DFT results

WReSe2S2, sheet / optB88-vdW (remark: doubtful: the cell and its end members may not have kept one structure) / enthalpy of mixing from the two-dimensional end members WReS4 and WReSe4 of the same structure type: -3.205 meV atom⁻¹